Calculated properties

GGA-PBEsol run on perovskite SrTiO3:Ba (1 Ba_Sr per 4 f.u.), film orientation: (001), biaxial strain: 0%, SG: Pm (remark: not checked against measurements; for one orientation of the dopants) finished: lowest optical phonon frequency at q = 0 (20-atom cell, no non-analytic correction) = 34 cm⁻¹, highest Γ-point optical phonon frequency (20-atom cell, without LO-TO splitting) = 814 cm⁻¹
GGA-PBEsol run on TiO2:Sn (rutile, 2 Sn_Ti in 8 f.u.), single SQS, zero stress, space group P1 (remark: not checked against measurements) finished: lowest optical phonon frequency at q = 0 (24-atom cell, no non-analytic correction) = 42 cm⁻¹, highest Γ-point optical phonon frequency (24-atom cell, without LO-TO splitting) = 780 cm⁻¹
GGA-PBEsol run on layered Ruddlesden-Popper perovskite Sr3Hf2O7, epitaxial (001) film, -2% in-plane biaxial strain, C2/c symmetry (remark: not checked against measurements) finished: lowest optical phonon frequency at q = 0 (24-atom cell, no non-analytic correction) = 58 cm⁻¹, highest Γ-point optical phonon frequency (24-atom cell, without LO-TO splitting) = 832 cm⁻¹
GGA-PBEsol run on rock-salt MgO with 6 Be for Mg in 16 formula units, lowest arrangement found, stress-free, space group P1 (remark: not checked against measurements; the rock-salt cell is probably only metastable; the rock-salt cell is far from its ideal form) finished: lowest optical phonon frequency at q = 0 (32-atom cell, no non-analytic correction) = 131 cm⁻¹, highest Γ-point optical phonon frequency (32-atom cell, without LO-TO splitting) = 893 cm⁻¹